Simulation summary

- V_O decorated with 2 H near the interface between SiO$_{2}$ and the (11-20) face of 4H-SiC, at a depth of 0.6 Å in amorphous SiO$_{2}$ from interface 1: DFT (r2SCAN) (remark: one site in one model; the passivant doesn't stay bonded at the defect; the defect moves or rebonds away from this site; not checked against measurements) binding energy (positive if bound) relative to 2 separate atoms of interstitial H 2.1 Å into the amorphous SiO2 (Fermi level at the VBM of 4H-SiC) 1.25 eV